{"compound": "MgAl2Te4", "space_group": "Ama2", "method": "WC", "hole conductivity effective mass (directional harmonic mean) [mₑ]": 0.628}
{"compound": "(100) CaInO₂Cl surface", "space_group": "C2/m, no. 12", "system": "film 16.2 angstroms in thickness", "method": "HISS", "calculated lowest direct band-gap energy E_dir [eV]": 4.075}
{"compound": "CsRbBa₂AsSb", "space_group": "P4mm, no. 99", "method": "HSE", "unit cell dimension a [Å]": 5.869, "unit-cell edge length c [Å]": 8.533, "calculated density [g/cc]": 3.896, "mean nearest-neighbour (NN) spacing [Å]": 3.421, "average distance between each Cs atom and its closest neighbour [Å]": 3.638, "average distance between each Rb atom and its closest neighbour [Å]": 3.533}
{"compound": "(100) VNiSi surface", "space_group": "Pnma, no. 62", "system": "film 11.8 angstroms in thickness", "method": "PET-OMat-S (machine-learned potential)", "surface energy per unit area [J m⁻²]": 2.92}